Crystal	Space group	System	Functional	Density of states within about 0.2 eV of the Fermi energy [states/eV per atom]	Near-EF spin polarization [%]	Maximum local spin moment [μ_B]
V3Mo2Pd	P4/mmm, tetragonal	(101) slab, 8.7 Å thin film	r2SCAN meta-GGA	0.651	9.76	2.040